Calculated properties

We ran r2SCAN + one-dimensional multiphonon theory with HSE06 coupling on Li on Ga's site next to Sc on Ga's site in wurtzite GaN (P63mc) (net spin 1 μB at charge -1 and 0 μB at charge -2) (remark: other routes probably dominate; depends on where the coupling is taken; such values missed their lab check badly, and real capture can be far faster) and found that its direct multiphonon capture cross-section at 300 K (electron capture at charge -1) is 4.4e-23 cm². We ran HSE06 + one-dimensional multiphonon theory on a defect pair of substitutional Si on the Al site and a H interstitial defect in α-Al2O3 (M_tot = 1 μ_B at q = -1, M_tot = 0 μ_B at q = -2, metastable state at q = -2) (remark: such values missed their lab check badly, and real capture can be far faster) and found that its direct multiphonon capture cross-section at 300 K (electron capture at charge -1) is 4.8e-17 cm², its direct multiphonon capture cross-section at 150 K (electron capture at charge -1) is 1e-17 cm², its direct multiphonon capture cross-section at 450 K (electron capture at charge -1) is 1.1e-16 cm², its direct multiphonon capture coefficient at 300 K (electron capture at charge -1) is 9.1e-10 cm³/s and its activation energy of the capture cross-section near 300 K (electron capture at charge -1) is 0.06 eV. We ran DD-r2SCAN + one-dimensional multiphonon theory with HSE06 coupling on a defect pair of substitutional B on the Si site and substitutional O on the N site in beta-Si3N4 (P63/m, No. 176) (3-coordinate N site, mean N–Si bond length 1.74 Å, spin-only moments 1 μB (charge -1) and 0 μB (charge -2), charge -1 in a higher-lying local minimum) (remark: one charge is never the lowest (negative U); the pair isn't bound at some charges; such values missed their lab check badly, and real capture can be far faster) and found that its direct multiphonon capture cross-section at 300 K (electron capture at charge -1) is 2.1e-17 cm². We ran DD-r2SCAN + one-dimensional multiphonon theory with HSE06 coupling on a defect pair of substitutional Al on the Ga site and a F interstitial defect in monoclinic InGaZnO4 (P2/m, No. 10) (ordered cations, spin moment of 1 μB in the 0 charge state and 0 μB in the -1 charge state) (remark: the carrier changes its orbital on the way; from an extrapolated curve; near or past the s-wave limit, so it only shows fast capture; such values missed their lab check badly, and real capture can be far faster) and found that its direct multiphonon capture cross-section at 300 K (hole capture at charge -1) is 5.7e-13 cm². When a missing C atom in zinc blende SiC (total magnetic moment 1 μB for q = +1 and 0 μB for q = 0) is calculated with DD-r2SCAN + one-dimensional multiphonon theory with HSE06 coupling (remark: a lower electronic state was found; other routes probably dominate; depends on where the coupling is taken; such values missed their lab check badly, and real capture can be far faster), the direct multiphonon capture cross-section at 300 K (electron capture at charge +1) is 5.9e-19 cm². We ran HSE06 + one-dimensional multiphonon theory on a defect pair of substitutional Al on the Hf site and a missing O atom in monoclinic HfO2 (3-coordinate O site, mean O–Hf bond length 2.08 Å, spin-only moments 1 μB (charge 0) and 0 μB (charge -1), charge -1 in a higher-lying local minimum) (remark: such values missed their lab check badly, and real capture can be far faster) and found that its direct multiphonon capture cross-section at 300 K (electron capture at charge 0) is 5.5e-15 cm², its direct multiphonon capture cross-section at 150 K (electron capture at charge 0) is 9e-15 cm², its direct multiphonon capture cross-section at 450 K (electron capture at charge 0) is 4e-15 cm², its direct multiphonon capture coefficient at 300 K (electron capture at charge 0) is 5.2e-08 cm³/s and its activation energy of the capture cross-section near 300 K (electron capture at charge 0) is -0.02 eV. When substitutional Pd on the Al site in wurtzite AlN (total magnetic moment 1 μB for q = +2 and 2 μB for q = +1) is calculated with HSE06 + one-dimensional multiphonon theory (remark: other routes probably dominate; such values missed their lab check badly, and real capture can be far faster), the direct multiphonon capture cross-section at 300 K (hole capture at charge +1) is 6.1e-21 cm², the direct multiphonon capture cross-section at 150 K (hole capture at charge +1) is 7.2e-22 cm², the direct multiphonon capture cross-section at 450 K (hole capture at charge +1) is 1.7e-20 cm², the direct multiphonon capture coefficient at 300 K (hole capture at charge +1) is 5.7e-14 cm³/s and the activation energy of the capture cross-section near 300 K (hole capture at charge +1) is 0.07 eV. When substitutional Sc on the Hf site in ordered Hf0.5Zr0.5O2 (Pc, No. 7) (total magnetic moment 1 μB for q = 0 and 0 μB for q = -1) is calculated with r2SCAN + one-dimensional multiphonon theory with HSE06 coupling (remark: the same atoms are lower as another defect; the host also self-traps holes; from an extrapolated curve; such values missed their lab check badly, and real capture can be far faster), the direct multiphonon capture cross-section at 300 K (hole capture at charge -1) is 8.5e-16 cm².